Q: What does HSE06-D3(BJ)//r²SCAN+rVV10 give for the etch step *Zn + *OH + HCl(g) → *Zn-Cl + H2O(g) (HCl turning OH into H2O) on hydroxylated wurtzite ZnO(0001), with 5.6 bridging OH per nm² (1.08 nm² slab cell) (remark: not checked against measurements; no saddle was found; the polar slab has an unscreened field)?
A: The effective activation energy Ea,eff (largest uphill climb from any state to a later one, desorption included) is 1.10 eV.

Task: estimate the RPBE on rescaled rev-vdW-DF2 geometries result for outward diffusion of N at the Si-terminated IrSi(011) surface (axes b < a < c, 1.3 N atoms/nm², from its most stable site up to 2.15 Å deep to that on the surface) (remark: not checked against measurements; a whole plane shifted sideways, so it may depend on the slab's size).
Answer: Ea (overall, without ZPE) 0.74 eV